Computed values

formula	space group	experiment	functional	remark	result
AlCNb₂ MAX phase	P6₃/mmc, hexagonal	-	LAK	the same as without the splitting, since it is a metal in LAK	highest Γ-point phonon frequency including LO-TO splitting 619 cm-1
spinel zinc cobaltite	-	-	HSEsol	-	highest Γ-point phonon frequency including LO-TO splitting 767 cm-1
rock-salt sodium bromide	-	zone-centre LO phonon 207 cm⁻¹ (NaCl structure, 295 K, inelastic neutron scattering)	PBE+D3	-	highest Γ-point phonon frequency including LO-TO splitting 211 cm-1; ω_LO(Γ) 211 cm-1
α-bismuth(III) telluride	-	-	HSE06+D3	-	highest Γ-point phonon frequency including LO-TO splitting 154 cm-1
AlC₃Ta₄ MAX phase	-	-	vdW-DF3-opt2	the same as without the splitting, since it is a metal in vdW-DF3-opt2	highest Γ-point phonon frequency including LO-TO splitting 681 cm-1
sulfate of potash	Pnma, orthorhombic	-	HSE06	-	highest Γ-point phonon frequency including LO-TO splitting 1218 cm-1
orthorhombic potassium tetrathioantimonate	-	-	r2SCAN+D3	-	highest Γ-point phonon frequency including LO-TO splitting 390 cm-1
C	Fd-3m	zone-centre LO phonon 39.9 THz (diamond, 300 K, TO and LO degenerate at zone centre, Raman spectroscopy)	SCAN	the same as without the splitting, since it has no polar mode	highest Γ-point phonon frequency including LO-TO splitting 1343 cm-1
copper iron disulfide	I4̄2d, tetragonal	-	r2SCAN+rVV10	with PBEsol+U's ε∞	highest Γ-point phonon frequency including LO-TO splitting 390 cm-1
Li2GeO3	Cmc21	-	r2SCAN, harmonic	-	highest Γ-point phonon frequency including LO-TO splitting 903 cm-1
α-potassium hydrogen fluoride	I4/mcm, tetragonal	-	revPBE	-	highest Γ-point phonon frequency including LO-TO splitting 1644 cm-1
orthorhombic tritantalum pentanitride	-	-	HSE06+D3	-	highest Γ-point phonon frequency including LO-TO splitting 1005 cm-1
rock-salt lead(II) selenide	Fm3̄m, cubic	zone-centre LO phonon 133 cm⁻¹ (NaCl type, 300 K)	GGA-PBE	-	highest Γ-point phonon frequency including LO-TO splitting 132 cm-1; ω_LO(Γ) 132 cm-1
chalcopyrite ZnGeP2	I-42d	-	PBEsol, harmonic, on the crystal relaxed again in that	-	highest Γ-point phonon frequency including LO-TO splitting 393 cm-1
stibnite Sb2S3	Pnma	-	GGA-PBEsol	-	highest Γ-point phonon frequency including LO-TO splitting 325 cm-1
hcp magnesium metal	P6₃/mmc, hexagonal	-	rev-vdW-DF2	the same as without the splitting, since it has no polar mode	highest Γ-point phonon frequency including LO-TO splitting 243 cm-1
hexagonal magnesium diboride	-	-	r²SCAN	the same as without the splitting, since it is a metal in r²SCAN	highest Γ-point phonon frequency including LO-TO splitting 709 cm-1
pyrochlore Y2Ti2O7	Fd-3m	-	HSE06	-	highest Γ-point phonon frequency including LO-TO splitting 801 cm-1
T′-neodymium copper oxide	-	-	BLYP	the same as without the splitting, since it is a metal in BLYP	highest Γ-point phonon frequency including LO-TO splitting 481 cm-1
powellite (calcium molybdenum oxide)	-	-	PBEsol, harmonic, on the crystal relaxed again in that	-	highest Γ-point phonon frequency including LO-TO splitting 901 cm-1
wolframite-type MgWO4	P2/c	-	PBE+U	-	highest Γ-point phonon frequency including LO-TO splitting 885 cm-1
spinel LiTi2O4	Fd-3m	-	rVV10	the same as without the splitting, since it is a metal in rVV10	highest Γ-point phonon frequency including LO-TO splitting 613 cm-1
B1 magnesium sulphide	-	zone-centre LO phonon 430 cm⁻¹ (NaCl type)	GGA-PBEsol	-	highest Γ-point phonon frequency including LO-TO splitting 397 cm-1; ω_LO(Γ) 397 cm-1
trigonal dilithium hexafluorozirconate	-	-	B3LYP	-	highest Γ-point phonon frequency including LO-TO splitting 618 cm-1